Simulation summary

r2SCAN predicts that Ba2H8O8Sn (space group No. 14) has an electric field gradient V_zz at Ba of -9.76 ×10²¹ V/m², an EFG asymmetry (Ba) of 0.64, a Ba quadrupolar coupling constant C_Q (absolute value) of 55.7 MHz, a max. NQR freq. (Ba) of 29.7 MHz, an electric field gradient V_zz at Sn of -4.72 ×10²¹ V/m² and an EFG asymmetry (Sn) of 0.78.
r2SCAN+rVV10 gives BrCsF2Ge (space group No. 11) an electric field gradient V_zz at Cs of 4.81 ×10²¹ V/m², an EFG asymmetry (Cs) of 0.17, a Cs quadrupolar coupling constant C_Q (absolute value) of 0.399 MHz, a max. NQR freq. (Cs) of 0.085 MHz, an electric field gradient V_zz at Ge of -17.3 ×10²¹ V/m² and an EFG asymmetry (Ge) of 0.35.
r2SCAN predicts that CoMgZr (space group No. 63) has an electric field gradient V_zz at Mg of -1.47 ×10²¹ V/m², an EFG asymmetry (Mg) of 0.38, a Mg quadrupolar coupling constant C_Q (absolute value) of 7.07 MHz, a max. NQR freq. (Mg) of 2.07 MHz, an electric field gradient V_zz at Zr of 3.75 ×10²¹ V/m² and an EFG asymmetry (Zr) of 0.34.
r2SCAN predicts that La5Rh2Ga5 (space group C2/m) has an electric field gradient V_zz at Rh of 18.3 ×10²¹ V/m² and an EFG asymmetry (Rh) of 0.15.